* Si3≡Si• dangling bond near the HfSiO4/Si(001) interface, 0.5 Å into the Si from interface 2, the lower (001) face of Si against HfSiO4, total charge 0, reaction: Si-H + H2O → Si-OH + H2: r2SCAN+rVV10 (remark: one path at one site in one model; not checked against measurements) ΔE‡ (forward) 1.31 eV, reverse barrier 1.72 eV, ΔE_rxn -0.42 eV
* normal Si–O bond near the interface of SiO2 with the polar faces of Al0.25Ga0.75N, 1.4 Å into the amorphous SiO2 from interface 2, the N face, (000-1), of Al0.25Ga0.75N against SiO2, total charge 0, reaction: Si-O + H2 → Si-H + H-O: RPBE (remark: one path at one site in one model; the bonds that change differ from those named; the reactants have a lower arrangement; not checked against measurements) ΔE‡ (forward) 3.08 eV
* an O vacancy near the interface of amorphous La2O3 on amorphous SiO2, 2.4 Å into the amorphous La2O3 from interface 1, total charge 0, reaction: the O vacancy + H2 → 2 H on its cations: r2SCAN (remark: one path at one site in one model; the start was held apart, and is no minimum; a doubtful saddle; no saddle lies above both ends; a lower spin state wasn't relaxed; not checked against measurements) ΔE‡ (forward) 0.00 eV
* near-interface Si dangling bond with two O and one Si back-bonds at SiO2 on Si(111), 1.4 Å into the amorphous SiO2 from interface 1, total charge 0, reaction: Si-H + H′2 → Si-H′ + HH′: HSE06 (remark: one path at one site in one model; this method missed its lab check) ΔE‡ (forward) 2.04 eV, reverse barrier 2.04 eV, ΔE_rxn 0.00 eV